DFT results

r2SCAN meta-GGA gives Sn₄Pt₃RhBa₂ (P4̄m2, no. 115) a V/N of 24.0 A^3/atom.
r²SCAN+rVV10 shifted to the HSE06 gap gives GaAgTe₃ (C2/c, no. 15) a zero-frequency electronic refractive index of 5.50, an electronic part of the relative permittivity (εel) of 30.2, a refractive index at 589 nm of 2.88, a long-wavelength Δn of 3.484, an optical anisotropy Δn (589 nm) of 1.647 and a direct absorption edge (α = 1 μm⁻¹) of 0.48 eV.
r2SCAN meta-GGA predicts that Rh3IrSn4 (Pm) has an average Bader volume per Rh atom of 19.2 Å^3, an average Bader volume per Ir atom of 21.9 Å^3 and an average Bader volume per Sn atom of 18.0 Å^3.
r2SCAN meta-GGA gives Na3Ce2MgS6 (C2/m) a net magnetization of 0.00 μ_B/atom.
r2SCAN meta-GGA gives ZrCu2Ag (Fm-3m) a heat of formation of -0.07 eV atom⁻¹.
r²SCAN+rVV10 shifted to the HSE06 gap gives C₈H₁₉N₂O₂PS₂ (P1̄, no. 2) a zero-frequency electronic refractive index of 1.68, an electronic part of the relative permittivity (εel) of 2.83, a refractive index at 589 nm of 1.71, a long-wavelength Δn of 0.138, an optical anisotropy Δn (589 nm) of 0.157 and an Abbe coefficient of 36.
r2SCAN meta-GGA predicts that CuPd₄Co (P4/mmm, no. 123) has a R(450 nm) of 61 %, a R(550 nm) of 69 %, a R(633 nm) of 71 % and a R(650 nm) of 72 %.
r2SCAN meta-GGA gives AlMgKH₆ (P312, no. 149) a mean net atomic charge of K from Bader analysis of 0.84 e, a mean net atomic charge of Mg from Bader analysis of 1.68 e, a mean net atomic charge of Al from Bader analysis of 2.38 e and a mean net atomic charge of H from Bader analysis of -0.82 e.
HSE06 hybrid DFT gives Hg₅TeS₄ (P3m1, no. 156) a calculated band-gap energy (incl. SOC) of 0.00 eV.
r2SCAN meta-GGA gives Hf₂CeN₄ (Cmcm, no. 63) a lightness (L*) of 70, an a* of -2, a b* value of 13 and a chroma C* of 13.
r²SCAN+rVV10 shifted to the HSE06 gap gives Sn₂Ca₅As₆ (Pbam, no. 55) a calculated E_onset − Eg of 0.21 eV, a direct absorption edge (α = 10 μm⁻¹) of 1.83 eV, a direct-transition absorption coefficient α(589 nm) of 22 per μm and a photovoltaic efficiency limit of a 0.5 μm film from direct optical transitions of 22.5 %.
r2SCAN meta-GGA gives Rh₂Te (P6̄2m, no. 189) a plasma energy ħω_p of 2.43 eV, an RMS Fermi velocity of 3.09 ×10⁵ m/s, a ρ·λ of 27.3 ×10⁻¹⁶ Ω m², a ħω_p,min of 2.41 eV, a ħω_p (max) of 2.46 eV and a ρλ product along the best axis of 24.6 ×10⁻¹⁶ Ω m².
r2SCAN meta-GGA predicts that ZrZn12 (I4/mmm) has a R(450 nm) of 63 %, a R(550 nm) of 59 %, a R(633 nm) of 54 % and a R(650 nm) of 55 %.
r²SCAN+rVV10 gives C5H6N3Br (P-1) a splitting of the top two valence bands of 0.02 eV.
r2SCAN meta-GGA predicts that 151Eu Mössbauer spectroscopy of Eu₃SbO₇ (Cmcm, no. 63) has a ⟨δ⟩ relative to EuF₃ of 1.1 mm/s.
r2SCAN meta-GGA gives SnGaSc₄N₂ (P6̄m2, no. 187) an unscreened free-electron (Drude) plasma energy of 3.90 eV, a minimum unscreened ħω_p over polarizations of 1.68 eV, an energy of the lowest-lying plasmon of 13.40 eV, a plasmonic figure of merit −ε′/ε″ at 633 nm of 0.08, a solar-weighted absorptance of an optically thick sample of 46 % and a visible transmittance T_vis at a film thickness of 10 nm of 35 %.
r2SCAN meta-GGA gives Nb₄HfBa₃O₁₅ (P4bm, no. 100) an ab-plane effective electron mass of 4.0 mₑ and a c-axis electron effective mass of 0.55 mₑ.
r2SCAN meta-GGA gives MnRh5In4 (P4/mmm) a shear modulus G of 73.1 GPa, a Young modulus of 192 GPa, a Poisson's ratio of 0.31, a volumetric mass density of 10.7 g/cm³, a bulk modulus (K) of 173 GPa and a universal anisotropy index A^U of 0.48.
HSE06 hybrid DFT gives Na₂P₂S₆ (P2₁/m, no. 11) a calculated band gap of 3.15 eV.
r²SCAN+U gives CoAg₃Cl₂F₆ (P1̄, no. 2) an electron effective mass for density of states calculations of 4.2 mₑ, a NC (300 K) of 2.1e+20 cm⁻³, a ΔE to next CB (same spin) of 0.02 eV, an effective mass (holes) of 3.1 mₑ, a valence band DOS mass of 4.4 mₑ and an effective DOS Nv (T = 300 K) of 2.3e+20 cm⁻³.
r2SCAN meta-GGA predicts that CaRhP2O7 (Imma) has a V/N of 12.2 A^3/atom.
r2SCAN meta-GGA predicts that BaCa3Pt (Pm-3m) has an average Bader volume per Ba atom of 45.7 Å^3, an average Bader volume per Ca atom of 22.8 Å^3 and an average Bader volume per Pt atom of 76.3 Å^3.
r2SCAN meta-GGA predicts that AuGe2SiP4 (Fmm2) has an absorption cross section per unit volume of a small sphere in water from 400 to 700 nm of 8.0 μm²/μm³ and an absorption cross section per unit volume of a small sphere in water from 700 to 1350 nm of 4.6 μm²/μm³.
r2SCAN meta-GGA gives IrMnSi (Pnma, no. 62) (remark: metallic, and in good metals electrons carry most of the heat) a ratio of bulk modulus to shear modulus of 1.96, a longitudinal speed of sound of 5.32 km s⁻¹, a transverse elastic wave velocity vt of 2.93 km s⁻¹, an average sound speed v_avg of 3.27 km s⁻¹, a Debye temperature of 401 K and a minimum phonon thermal conductivity of 1.1 W/m-K.
r²SCAN+rVV10 gives C₁₄H₁₄O₂Se₂ (P1̄, no. 2) an average electron effective mass of 1.80 mₑ.
r2SCAN meta-GGA predicts that Fe₄NbZr (F4̄3m, no. 216) has a Zr magnetic moment of -0.51 μ_B, a Nb magnetic moment of -0.82 μ_B and a Fe magnetic moment of 2.50 μ_B.
r²SCAN+U shifted to the HSE06 gap gives Mn₃RbO₆ (C2/m, no. 12) a n (λ = 589 nm, E nearly ⊥ ab) of 1.86, a refractive index for 589 nm light polarised at an angle of 6° to the a-axis of 2.18 and a refractive index n along [010] at λ = 589 nm of 2.28.
r2SCAN meta-GGA gives AlVTa₆ (Pm3̄, no. 200) a V magnetic moment of 1.14 μ_B.
r2SCAN meta-GGA predicts that CuLaSrSi₃ (Fmmm, no. 69) has a heat of formation of -0.67 eV atom⁻¹.
r2SCAN meta-GGA predicts that Zr₄SiC₂Sb (P6̄m2, no. 187) has an ε2^inter(3 eV) of 14 and an ε2^inter(5 eV) of 8.8.
r²SCAN+rVV10 predicts that Al₂LaBa₂As₄ (C2/m, no. 12) has a V/N of 27.5 A^3/atom.
r²SCAN+rVV10 predicts that AsClF2 (Ama2) has a splitting of the top two valence bands of 0.00 eV.